Within LDA, the 4-formula-unit SrTiO₃ perovskite supercell with 1 Zr substituted for Ti ((001) epitaxial film at a biaxial misfit strain of -1%, P1 phase, pseudocubic axes chosen so that a ≤ b) (remark: not checked against measurements; for one orientation of the dopants; omits the quantum motion that keeps real SrTiO3 non-polar; includes local shifts around the defects) is found to have an average polar displacement of Ti along a of 0.002 Å, a site-averaged Ti polar displacement δb of 0.002 Å and a mean Ti polar displacement along the c axis of 0.080 Å.